First-principles data

Calculations on NbSi2Ti2 (space group P4/mbm, tetragonal) with revTPSS yield a D(E) averaged from about 0.4 eV below to about 0.4 eV above E_F of 0.507 states/eV per atom.
With HSE06, we obtain for CoRu5Ni6Cu3 (space group P31m) a calculated bandgap energy of 0.00 eV.
Calculations on a (001) slab of LaPd4Sn6 (space group I-42m, tetragonal) (15.0 Å slab) with HSE06 yield a work function φ of 4.35 eV.
Calculations on BNi2 (space group Pnma, orthorhombic) with PET-OMat-S (machine-learned potential) yield a ΔH_f of -0.27 eV per atom. In the lab, BNi2 (tetragonal, I4/mcm) shows a formation enthalpy of -63.8 kJ/mol, or -0.22 eV/atom (298 K).
Calculations on ecandrewsite (O3TiZn) with rigid-ion Morse (force field) yield a Hill shear modulus of 72.74 GPa, a Hill-averaged Young's modulus of 190.4 GPa, a stiffness matrix element C11 of 330.1 GPa, a stiffness matrix element C12 of 130.7 GPa, a stiffness matrix element C13 of 78.29 GPa and a stiffness matrix element C33 of 277.1 GPa.
With HSE06, we obtain for a (10-10) slab of As2SSc3 (space group P-3m1, trigonal) (6.5 Å slab) a work function φ of 3.76 eV.
With r²SCAN+rVV10, we obtain for a (0001) slab of Co2NiPt3 (space group P-3m1, trigonal) (19.3 Å slab) a net magnetization of 0.96 μB per atom.
With PET-OMat-S (machine-learned potential), we obtain for the neutral Ge vacancy (VGe) in Ge2La6Se3Si (space group C2/m, monoclinic) (36 atoms per supercell, pure elements as reference) an E_form of 1.61 eV.
Calculations on a Ni dopant on a vanadium site (Ni(V)) in pyrochlore O7V2Y2 (substitution level 1/8) with r2SCAN yield an a of 9.990 Å, a doped-site bond distance d_avg, averaged over the 6 nearest neighbours of 2.004 Å and a volumetric strain based on volume per atom of -0.205 %.
With HSE06, we obtain for MgAg2SnTe3Se (space group Cm) an atomic volume of 32.1 Å3/atom.
With WC, we obtain for neutral H at an interstitial site (H(i)) in Rh2Ru (space group P-3m1, trigonal) (27-atom host supercell) a D(E) averaged from about 0.4 eV below to about 0.4 eV above E_F of 1.091 states/eV per atom.
Calculations on SrCoGe2 (space group R-3m) with r²SCAN+rVV10 yield a D(E) averaged from about 0.4 eV below to about 0.4 eV above E_F of 0.524 states/eV per atom, a spin polarization P close to the Fermi level of -42.49 % and a maximum local spin moment of 1.030 μ_B.